compound  system  functional  remark  result
Gd,Sc-codoped polar orthorhombic (Pca2_1) HfO2 with Gd on 6.25% and Sc on 6.25% of the cation sites and compensating vacancies on 3.12% of the O sites  0 GPa, one Hf28Gd2Sc2O62 quasirandom supercell, spatially uniform +P to −P switching, cross-plane oxygen motion through Pbcm  HSE06 on r²SCAN+rVV10 geometries  4f levels left out  calculated band gap (at the transition state) 4.92 eV
Cd-substituted polar orthorhombic Hf0.5Zr0.5O2 with Cd on 9.38% of cation sites and 4.69% of the O sites vacant to compensate it  zero pressure, one Zr15Hf14Cd3O61 SQS  HSE06 on r²SCAN+rVV10 geometries  not checked against measurements; the polar phase is strongly distorted; a more distorted form of the stress-free polar phase is lower  calculated band gap (counting any defect levels) 4.85 eV
zinc blende AlN with O on 6.25% of the anion sites and compensating vacancies on 2.08% of the cation sites  no applied stress or strain, modeled with an Al47N45O3 cell  HSE06 on r²SCAN+rVV10 geometries  this method missed its lab check  calculated band gap (counting any defect levels) 3.47 eV
tetragonal P42/nmc ZrO2 with Si and Ce substituting 6.25% and 6.25% of the cations, respectively  zero pressure, one Zr28Si2Ce2O64 SQS  LDA  not checked against measurements  calculated band gap (counting any defect levels) 2.34 eV
tetragonal (P42/nmc) HfO2 with La on 12.5% of the cation sites and Ta on 12.5% of the cation sites  stress-free, one quasi-random Hf24La4Ta4O64 cell  LDA  not checked against measurements; the tetragonal cell is distorted, and is tetragonal only on average  calculated band gap (counting any defect levels) 3.65 eV
Ruddlesden-Popper Sr3Ti2O7 with 1 Sr replaced by Ba per 2 formula units  stress-free, space group Cmmm  DD-PBE0 on r²SCAN+rVV10 geometries  not checked against measurements  calculated band gap 3.55 eV
planar-constrained hexagonal h-AlN with 4.17% of the cations replaced by Mg and 4.17% by Si  zero pressure, one Al44Mg2Si2N48 SQS  PBEsol  the same calculation in HSE06 missed its lab check  calculated band gap (counting any defect levels) 3.14 eV
t-phase Hf0.75Zr0.25O2 (P42/nmc) with 12.5% Al (cation-site basis) and 3.12% compensating O vacancies (O-site basis)  zero pressure, one Hf21Zr7Al4O62 SQS  HSE06  not checked against measurements; the tetragonal cell is distorted, and is tetragonal only on average  calculated band gap (counting any defect levels) 5.72 eV
Mg-substituted polar orthorhombic Hf0.5Zr0.5O2 with Mg on 3.12% of cation sites and 1.56% of the O sites vacant to compensate it  (111) thin film under +2% biaxial strain, one quasirandom Zr16Hf15MgO63 supercell  HSE06 on r²SCAN+rVV10 geometries  not checked against measurements  calculated band gap (counting any defect levels) 5.24 eV
wz-ZnO with Mg on 50% of all cation sites, ordered into alternate cation layers along c  no applied stress or strain, modeled with a Zn24Mg24O48 cell  HSE06  this method missed its lab check  calculated band gap (counting any defect levels) 3.53 eV
polar orthorhombic (Pca21) HfO2 with Mn on 3.12% of the cation sites and compensating vacancies on 1.56% of the O sites  stress-free, one quasi-random Hf31MnO63 cell, uniform polarization reversal through the tetragonal structure  HSE06 on r²SCAN+rVV10 geometries  -  calculated band gap (at the transition state) 4.17 eV
P21/c HfO2 with 12.5% of the cations replaced by La and 6.25% by W  zero pressure, one Hf26La4W2O64 SQS  r²SCAN+rVV10  not checked against measurements; the monoclinic phase is strongly distorted  calculated band gap (counting any defect levels) 3.10 eV
Ge-doped rutile TiO2 (1 Ge replacing Ti in 8 formula units)  (110) film coherently strained to MoO2, space group Cm  r²SCAN+rVV10  not checked against measurements; for one orientation of the dopants  calculated band gap 2.49 eV
Sc-doped wurtzite GaN with Sc on 50% of cation sites  Ga24Sc24N48 SQS (one configuration), (0001) film strained biaxially by -3%, homogeneous +P to -P or reverse switching through the layered hexagonal structure  HSE06 on r²SCAN+rVV10 geometries  -  calculated band gap (at the transition state) 2.82 eV
parallel-stacked PtS2 (top)/GaS (bottom) bilayer in the AbbA BcA configuration  stacking sequence read from the bottom up, capital letters denote anions, lattice-matched by strain  HSE06 on r²SCAN+rVV10 geometries  not checked against measurements  calculated band gap 2.24 eV
wurtzite AlN alloyed with Ca and Zr at 8.33% and 8.33% of the cation sites, respectively  (0001) thin film under +3% biaxial strain, one quasirandom Al40Ca4Zr4N48 supercell  LDA  the same calculation in HSE06 missed its lab check  calculated band gap (counting any defect levels) 2.18 eV
tetragonal (P42/nmc) HfO2 with In on 6.25% of the cation sites and Ta on 6.25% of the cation sites  stress-free, one quasi-random Hf28In2Ta2O64 cell  r²SCAN+rVV10  not checked against measurements  calculated band gap (counting any defect levels) 4.30 eV
P21/c ZrO2 with 6.25% of the cations replaced by Sc and 6.25% by Nb  zero pressure, one Zr28Sc2Nb2O64 SQS  HSE06  not checked against measurements  calculated band gap (counting any defect levels) 4.66 eV
Be-substituted polar orthorhombic HfO2 with Be on 3.12% of cation sites and 1.56% of the O sites vacant to compensate it  fully relaxed, one Hf31BeO63 SQS, uniform switching through the tetragonal P4_2/nmc structure  HSE06 on r²SCAN+rVV10 geometries  the tetragonal structure is distorted  calculated band gap (at the transition state) 6.02 eV
rutile cell of 16 TiO2 formula units with 2 Ti replaced with Al and 1 O atom removed  lowest arrangement found, stress-free, space group Fmm2  DD-PBE0 on r²SCAN+rVV10 geometries  not checked against measurements  calculated band gap 3.30 eV
perovskite-phase SrTiO3 with Zr occupying 1 of the Ti sites in 4 formula units  (001) epitaxial film at a biaxial misfit strain of -3%, P4 phase  HSE06 on r²SCAN+rVV10 geometries  not checked against measurements; for one orientation of the dopants  calculated band gap 3.75 eV
Sr-substituted polar orthorhombic HfO2 with Sr on 3.12% of cation sites and 1.56% of the O sites vacant to compensate it  coherent with the (111) plane of the polar phase at -1% biaxial strain, in its own most stable orientation, one SQS supercell (Hf31SrO63)  r2SCAN  not checked against measurements  calculated band gap (counting any defect levels) 4.22 eV
Lu-doped wurtzite AlN with Lu on 4.17% of cation sites  zero pressure, one Al46Lu2N48 SQS  PBEsol  the same calculation in HSE06 missed its lab check  calculated band gap (counting any defect levels) 3.98 eV
50 cat.% Zr-doped tetragonal HfO2 (P42/nmc), dopants filling adjacent cation planes in turn normal to the polar-phase b axis  no applied stress or strain, modeled with a Hf16Zr16O64 cell  HSE06  -  calculated band gap (counting any defect levels) 5.96 eV